First-principles data

With r2SCAN+rVV10, we obtain for β-Mo2N a C33 of 434 GPa, a C44 of 48.0 GPa and a C66 of 165 GPa.

Calculations on hcp Cd with r2SCAN+D4 yield a C33 of 43.2 GPa, a C44 of 17.8 GPa and a C66 of 42.0 GPa. In experiments on it, the C33 is 51.3 GPa (hcp, single crystal), the C44 is 18.5 GPa (hexagonal, single crystal, 293 K, ultrasonic) and the C66 is 37.5 GPa (hexagonal, single crystal, 298 K).